First-principles data

When Te (P3121) is measured, the electron mass is 0.08 m_e. r2SCAN predicts that trigonal Te (P3121) has an electron band mass of 0.10 m0. PBE predicts that Bi₂ScAlO₆ (P4/mmm) (pressurized to 6 GPa) has an electron band mass of 0.17 m0.